SrZn2P2(0001) on top of RuGa2(001) was studied in r²SCAN+rVV10 with HSE06 band edges, where its valence offset (film less substrate) equals -0.93 eV and its conduction offset (film less substrate) equals -0.08 eV. Within HSE06 hybrid DFT, F-43m AlAs(110) on F-43m AlP(110) is found to have a valence offset (film less substrate) of 0.69 eV. Within r²SCAN+rVV10 with HSE06 band edges, I-42m Cu2HgGeS4(001) on R-3m LaCuO2(01-12) is found to have a valence offset (film less substrate) of 0.50 eV and a conduction offset (film less substrate) of -2.24 eV. Cu2CdSnS4(001) on top of PdS2(001) was studied in r²SCAN+rVV10 with HSE06 band edges, where its valence offset (film less substrate) equals -0.06 eV and its conduction offset (film less substrate) equals 0.11 eV. P-4m2 InGaAs2(001) [zincblende (100)] on I-42d ZnSnAs2(100), fit 3 was studied in r²SCAN+rVV10 with dielectric-dependent hybrid r²SCAN band edges (remark: not checked against measurements), where its valence offset (film less substrate) equals -0.05 eV and its conduction offset (film less substrate) equals -0.09 eV. SiC(110) [F-43m] on top of Ga2Te5(100) was studied in r²SCAN+rVV10 with HSE06 band edges, where its valence offset (film less substrate) equals -0.90 eV and its conduction offset (film less substrate) equals -0.17 eV. Within r²SCAN+rVV10 with HSE06 band edges, AgInS2(101) on top of PbSe(100) is found to have a valence offset (film less substrate) of -0.46 eV. AlInP2(112) [zincblende (110)] on top of CdSnP2(110), lattice match 3 was studied in r²SCAN+rVV10 with dielectric-dependent hybrid r²SCAN band edges (remark: not checked against measurements), where its valence offset (film less substrate) equals -0.42 eV and its conduction offset (film less substrate) equals 0.67 eV. CuInSe2(110) on top of ZnSnP2(110) was studied in HSE06 hybrid DFT (remark: not checked against measurements), where its valence offset (film less substrate) equals 0.10 eV and its conduction offset (film less substrate) equals -0.88 eV. Fd-3m Bi2Sn2O7(110) on F-43m ZnS(110) was studied in r²SCAN+rVV10 with HSE06 band edges, where its valence offset (film less substrate) equals -1.10 eV. Pb2ZrTiO6(110) [perovskite (100)] on top of tetragonal PbTiO3(100) was studied in r²SCAN+rVV10 with HSE06 band edges, where its valence offset (film less substrate) equals 0.01 eV. Within r²SCAN+rVV10 with HSE06 band edges, Pnnm RuP2(010) on C2/m HgCdO2(11-1) is found to have a valence offset (film less substrate) of 0.18 eV and a conduction offset (film less substrate) of -0.62 eV. CsHgF3(110) on top of AgGaTe2(101) was studied in r²SCAN+rVV10 with HSE06 band edges, where its valence offset (film less substrate) equals -1.99 eV and its conduction offset (film less substrate) equals -0.72 eV. CuGaSe2(101) on top of ZnGeP2(101), lattice match 2 was studied in r²SCAN+rVV10 with HSE06 band edges (remark: this method missed its lab check), where its valence offset (film less substrate) equals -0.33 eV and its conduction offset (film less substrate) equals -0.83 eV. ZnSnAs2(100) on top of MgSiAs2(001) was studied in HSE06 hybrid DFT (remark: not checked against measurements), where its valence offset (film less substrate) equals 0.42 eV and its conduction offset (film less substrate) equals -0.67 eV. Pn-3m Ag2O(100) on Pmn21 Ag3PS4(100) was studied in r²SCAN+rVV10 with HSE06 band edges, where its valence offset (film less substrate) equals 0.30 eV and its conduction offset (film less substrate) equals -0.96 eV.